First-principles data

Compound & Symmetry & Case & observed & Theory & Result \\
\hline
β-B$_2$O$_3$ & #36 & (010)-oriented surface & - & r2SCAN meta-GGA & ionization potential 8.26 eV \\
trigonal Ra$_5$Ta$_4$O$_{15}$ & #164 & - & - & r2SCAN meta-GGA & V/N 15.1 Å^3/atom \\
CaWO4 & I41/a & - & density = 6.12 g/cm³ (tetragonal, 293 K, X-ray density) & HSE06 hybrid DFT & theoretical E$_g$ (direct) 5.83 eV; theoretical energy gap including spin-orbit interaction 5.79 eV; ρ 6.05 g/cc; decomposition energy (negative if stable) -115 meV/atom \\
antifluorite Mg2Sn & Fm-3m & - & density = 3.6 g/cm³ (cubic, 298 K) & r2SCAN meta-GGA & ρ 3.61 g/cc; decomposition energy (negative if stable) -64 meV/atom; E$_{coh}$ 2.47 eV per atom \\
rhombohedral CaLu$_2$Co$_9$ & #166 & (01$\bar{1}$5)-oriented surface & - & r2SCAN meta-GGA & surface energy γ 1.88 J/m² \\
hexagonal Ta$_2$N & #162 & - & Ta2N (P63/mmc): cohesive energy = 7.98 eV per atom (atomization enthalpy at 298 K, thermochemical cycle); Ta2N (hexagonal, P63/mmc): density = 15.86 g/cm³ (theoretical (X-ray) density) & r2SCAN+rVV10 & ρ 15.77 g/cc; decomposition energy (negative if stable) -115 meV/atom; E$_{coh}$ 8.25 eV per atom; DOS at E$_F$ 0.29 per eV per atom \\
orthorhombic Sc$_2$Cu$_3$Al$_5$ & #36 & - & - & phonons alone in r2SCAN, at 300 K & electron λ$_{mfp}$ (300 K, r2SCAN) 7.7 nm \\
orthorhombic GaSbO$_4$ & #65 & - & - & r2SCANh & static dielectric constant κ 11.6 \\
h-GaTe & - & - & GaTe (C2/m): electronic permittivity = 6.2 & r2SCAN meta-GGA & ε$_∞$ (r2SCAN) 8.32 \\
Al2Si2O7 & C2/c & - & Al2Si2O7 (metakaolinite): formation enthalpy = -3341 kJ/mol (298 K) & r2SCAN+rVV10 & enthalpy of formation -3.19 eV per atom \\
cubic perovskite RbNiF$_3$ & - & - & RbNiF3 (6H, P63/mmc): density = 4.74 g/cm³ (powder, X-ray density, X-ray diffraction) & r2SCAN+U & ρ 4.92 g/cc; decomposition energy (negative if stable) -18 meV/atom \\
Sc5SiSe5 & C2/m & - & - & r2SCAN meta-GGA & minimum over directions of the phonon-limited resistivity ρ at room temperature (r2SCAN, with SOC correction if any) 24.59 μΩ cm \\